First-principles data

[SevenNet-l3i5 (machine-learned potential)] tetragonal AgPd2Sc2 (P4/mbm, #127), neutral Sc vacancy defect (VSc), 30-atom cell, from the pure elements: ΔEf = 2.40 eV
[MS0] monoclinic TaAs2 (C2/m, #12), neutral Ta-on-As antisite defect (TaAs) (8-fold site), 36-atom cell, Ta-rich (remark: doubtful: it includes the strain energy of another functional's geometry): ΔEf = 2.59 eV
[PBEsol] monoclinic ordered Mg0.125Zn0.875S0.125Se0.875 (Cm, #8), neutral Mg-on-Zn antisite defect (MgZn) (site 5 of 5), 32-atom cell, from the pure elements: ΔEf = -1.06 eV
[LDA] ZrPd14In (P4/mmm), neutral Pd vacancy (site 1 of 5), 32-atom cell, from the pure elements (remark: doubtful: it includes the strain energy of another functional's geometry): ΔEf = 1.96 eV
[r2SCAN+rVV10+SOC] cubic Zn2AgLa (Fm-3m, #225), neutral La vacancy defect (VLa), 32-atom cell, from the pure elements (remark: doubtful): ΔEf = 1.04 eV
[optPBE-vdW] TaWMoSe6 (Cm), neutral Se vacancy (site 1 of 6), 27-atom cell, from the pure elements (remark: doubtful: it includes the strain energy of another functional's geometry): ΔEf = 2.54 eV
[OFR2] orthorhombic FeRuSr4O8 (Cmmm, #65), neutral O vacancy defect (VO) (next to 1 Fe), 28-atom cell, from the pure elements (remark: doubtful: it includes the strain energy of another functional's geometry): ΔEf = 3.10 eV
[r2SCAN] trigonal Sc2LuLaSe6 (P3m1, #156), neutral La-on-Sc antisite defect (LaSc) (site 1 of 2), 30-atom cell, from the pure elements (remark: doubtful: it includes the strain energy of another functional's geometry): ΔEf = -0.88 eV
[HSE06] orthorhombic Ni2Ti3Si3 (Cmcm, #63), neutral Ni vacancy defect (VNi), 48-atom cell, from the pure elements (remark: doubtful: it includes the strain energy of another functional's geometry): ΔEf = 1.95 eV
[r2SCAN+D3(BJ)] trigonal ordered Sn0.75Ge0.25S0.5Se1.5 (P3m1, #156), neutral S-on-Se antisite defect (SSe) (site 2 of 6), 36-atom cell, from the pure elements: ΔEf = -0.27 eV
[MACE-MPA-0 (machine-learned potential)] monoclinic ordered PbZr0.5Ti0.5O3 (Cm, #8), neutral Pb vacancy defect (VPb) (5-fold site), 40-atom cell, from the pure elements: ΔEf = 3.06 eV
[r2SCAN] La2Ag4ZnGa3 (P-4m2), neutral Ga vacancy (4-fold site), 30-atom cell, from the pure elements: ΔEf = 1.37 eV
[SCAN+rVV10] monoclinic Al5GaAs3Sb3 (Cm, #8), neutral Ga-on-Al antisite defect (GaAl) (site 2 of 5), 24-atom cell, from the pure elements (remark: doubtful: it includes the strain energy of another functional's geometry): ΔEf = 0.09 eV
[PBEsol] rhombohedral LaCaAsSe (R3m, #160), neutral La-on-Ca antisite defect (LaCa), 28-atom cell, from the pure elements: ΔEf = -0.47 eV
[vdW-DF2] AgBGeO4 (I-4), neutral Ag vacancy, 28-atom cell, from the pure elements (remark: doubtful: it includes the strain energy of another functional's geometry): ΔEf = 0.58 eV
[PBEsol] hexagonal ordered ScTe0.5Se0.5 (P-6m2, #187), neutral C interstitial defect (C_i), 48-atom cell, from the pure elements: ΔEf = 2.16 eV